NV⁻ in diamond with side Si+Si+Si at (+2, +2, 0)% strain, 0.5% ¹³C and 10% ²⁹Si / r²SCAN with core polarisation / isotropic hyperfine coupling of ¹³C at C1 155 MHz